First-principles data

[r2SCAN] Sc4TaCo5 (#123): formation energy per atom = -0.29 eV/atom
[r²SCAN+U] CsFeAlF6 (#62): formation energy per atom = -3.33 eV/atom
[r2SCAN] La2Ni3CuGe4 (#115): formation energy per atom = -0.68 eV/atom
[r2SCAN] ferroelectric KH2PO4: formation energy per atom = -1.96 eV/atom; vs measured: KH2PO4 (I-42d): formation enthalpy -1568.3 kJ/mol (298 K)
[r²SCAN+U] Ba2HfMoO6 (#139): formation energy per atom = -3.19 eV/atom
[r²SCAN+rVV10] Tl6CdI2Br6 (#225): formation energy per atom = -0.85 eV/atom
[r2SCAN] Sc5Pd4Sn (P4/mmm): formation energy per atom = -0.84 eV/atom
[r2SCAN] TiCu4Zn5 (P4/mmm): formation energy per atom = -0.14 eV/atom
[r²SCAN+rVV10] Rb2Ag2USe4 (C2/m): formation energy per atom = -1.16 eV/atom
[r²SCAN+rVV10] Tl2ErBr5 (#15): formation energy per atom = -1.54 eV/atom
[r2SCAN] Hf3SnCN (#164): formation energy per atom = -1.14 eV/atom
[r2SCAN] SrAg3Zn (#194): formation energy per atom = -0.14 eV/atom
[r²SCAN+rVV10] C9H9CuNO2S (P-1): formation energy per atom = -0.09 eV/atom
[r²SCAN+rVV10] RaBiO2Br (#63): formation energy per atom = -2.13 eV/atom
[r2SCAN] Mn2Ru (#194): formation energy per atom = 0.08 eV/atom
[r2SCAN] Rb2K2V2O7 (#12): formation energy per atom = -2.47 eV/atom
[r2SCAN] Cs2AuF4 (#123): formation energy per atom = -2.17 eV/atom
[r2SCAN] CsCd2F6 (#162): formation energy per atom = -2.26 eV/atom
[r2SCAN] NaNbF6 (#148): formation energy per atom = -3.36 eV/atom
[r2SCAN] Cu2ZrTeSeS (#12): formation energy per atom = -0.82 eV/atom
[r²SCAN+rVV10] C20H18N4O12S2 (#2): formation energy per atom = -0.47 eV/atom
[r²SCAN+rVV10] Sr3MgI6Br2 (#12): formation energy per atom = -1.83 eV/atom
[r2SCAN] Nb8C3N2 (#12): formation energy per atom = -0.80 eV/atom
[r²SCAN+U] RbTl2PuF6 (#14): formation energy per atom = -2.98 eV/atom